Simulation summary

At the r²SCAN level, a defect pair of a substitutional C atom and an interstitial F atom in diamond cubic silicon [#227] (charge +1, C1 but nearly Cs symmetry, atom: the defect's F, with 2 Si as neighbours) shows a ∠(Si–F–Si) of 162 °.
According to r2SCAN+rVV10, the reaction Si-O + H2O → Si-OH + H-O of one molecule with one Si-O bond in a-SiO2 (saddle-point geometry for one typical bond, originally r(Si–O) = 1.63 Å, θ(Si–O–Si) = 126°, CN(attacked Si) = 4 O, CN(leaving O) = 2 Si) (remark: a learned potential made the glass) has a Bader charge on the attacked Si atom of 3.27 e, an atoms-in-molecules (AIM) net charge of the leaving oxygen of -1.55 e, a QTAIM charge of the molecule's O atom of -1.40 e and a Bader charge on the transferred H atom of 0.67 e.
At the r²SCAN level, a defect pair of N on the O site and a vacant O site in monoclinic zirconia [#14] (in the lowest-lying minimum on its diffusion path) (remark: a rival form or path lies close; not checked against measurements) shows a charge-state -1 relaxation volume, Fermi level pinned to the valence band edge of 1.9 Å^3 and a relaxation volume of the defect with charge -1, electron chemical potential at the CBM of 1.8 Å^3.
At the rev-vdW-DF2 level, decomposition of adsorbed CH3NH2 to adsorbed CH3 and adsorbed NH2 on the Ru(0001) surface shows a dTS(C-N), breaking bond of 1.94 Å, a magnitude of the imaginary vibrational wavenumber at the saddle point, slab kept rigid of 667 cm^-1, a total net Bader charge of the adsorbed species in the TS geometry of -0.07 e and an E_ZPE(TS) − E_ZPE(IS) of -0.15 eV.
At the r2SCAN+rVV10//rev-vdW-DF2 level, adsorbed CH2N(CH2)CH2C(CH2)O on Cu(111) (remark: the same calculation in rev-vdW-DF2 missed its lab check) shows a formation energy (gas-phase reference states: CH4, H2O, NH3, H2) of 7.18 eV.
At the HISS level, Au on Hf's site in monoclinic HfO2 [P21/c] (net spin 1 μB at charge -2 and 0 μB at charge -3) (remark: it has rearranged away from the named sites; the carrier changes its orbital on the way; one vibration describes it poorly; the host also self-traps holes; such barriers missed their lab check, and real ones can be far lower) shows a Marcus hole-capture barrier, q = -3 of 0.64 eV.
At the RPBE level, a substitutional Mo atom in Ta (tantalum) [#229] (remark: the same calculation in PBEsol missed its lab check) shows a relaxation volume of -3.0 Å^3, a slope of the defect formation energy versus biaxial strain in the (110) plane (tensile positive) of 34 meV/% and a strain derivative of the defect formation energy under uniaxial tension along [100] of 8 meV/%.
According to rev-vdW-DF2, Cr_Mo–V_Te complex in free-standing monolayer 2H-MoTe2 (remark: not checked against measurements) has a binding energy of the complex for neutral defects (energy released on pairing) of 0.06 eV.